First-principles data

Compound & Symmetry & Case & Method & Density of states within about 0.4 eV of the Fermi level [states/eV per atom] \\
\hline
ordered Hf$_{0.6}$Zr$_{0.4}$N & C2/m, No. 12 & neutral N$_{\mathrm{i}}$ center, supercell of 30 atoms & r²SCAN+SOC & 0.251 \\
PtNiCuAl$_3$ & I4/mmm, No. 139 & neutral Al$_{\mathrm{Cu}}$ center, supercell of 24 atoms & PBEsol & 0.253 \\
HfTiN & Cmmm & - & optB88-vdW & 0.488 \\
NbAs$_2$ & I4/mmm, No. 139 & - & LDA & 0.498 \\
Th$_2$Cu & I4/mcm, No. 140 & - & r²SCAN & 1.076 \\
TaW$_3$Mo$_2$ & Cm, No. 8 & - & optB88-vdW & 0.460 \\
TiMo$_3$CN$_3$ & P3m1, No. 156 & neutral Ti$_{\mathrm{Mo}}$ center (site 3 of 3), supercell of 32 atoms & PBEsol & 0.332 \\
ordered W$_{0.25}$Mo$_{0.75}$C & P$\bar{6}$m2, No. 187 & P$_{\mathrm{C}}$ center (next to 6 Mo), site fraction 1/12 & PBE & 0.202 \\
IrRhCu$_6$ & P$\bar{6}$m2, No. 187 & neutral Ir$_{\mathrm{Cu}}$ center (site 1 of 2), supercell of 24 atoms & PBE & 0.868 \\
ordered PtS$_{0.5}$Se$_{1.5}$ & Pm, No. 6 & In$_{\mathrm{Pt}}$ center (next to 2 S and 4 Se), dopant: In, 12.5% & r²SCAN+rVV10 & 0.177 \\
Li2ZnGe & F-43m & Cu substituting for Zn, 1 in 8 & PBEsol & 0.073 \\
LiAg7 & Fm-3m & Au substituting for Ag (next to 12 Ag), 1 in 28 & LDA & 0.282 \\